First-principles data

## Zr2FePdSb2 (space group I-42d), at 300 K
r2SCAN results
cubic forces at classical thermal displacements percent of harmonic: 13
four phonon percent of heat carrying phonons scattering: 3
tunnelling percent of conductivity: 3

## RhAsS (space group Pca2₁), at 600 K
r2SCAN results
median free path (heat carriers): 60 nm
median speed (heat carriers): 3.4 km/s
median lifetime (heat carriers): 16 ps

## CoInTeO₆ (space group P312)
r2SCAN results
powder d: 4.36 pm/V
largest d with pump and harmonic polarised alike: 6.32 pm/V
Miller ratio: 0.069 pm/V

## SrAgF₆ (space group P1̄)
r²SCAN and HSE06 results
static dielectric constant: 10.5

## verneite (Na₂Ca₃Al₂F₁₄)
HSE06 results
electronic permittivity: 1.93
refractive index: 1.39
birefringence: 0.000
reflectance below the gap: 0.027
electronic polarisability: 15.0 Å³ per formula unit

## CrV₃Se₆ (space group P1̄), at 300 K
r2SCAN results
frequency below which heat is carried in 100 nm grains (50%): 56 cm-1
frequency below which heat is carried in 100 nm grains (90%): 149 cm-1

## AgGeTeO₆ (space group C2/c)
r2SCAN results
remark: without LO-TO splitting
highest zone-center phonon: 715 cm⁻¹

## CuAlTeS (space group I2₁2₁2₁)
r2SCAN results
highest phonon frequency: 420 cm-1
highest longitudinal phonon frequency at gamma: 420 cm-1
mean phonon frequency: 196 cm-1
Debye temperature of the mean phonon frequency: 376 K
widest phonon gap: 50 cm-1
zero point energy: 36.5 meV/atom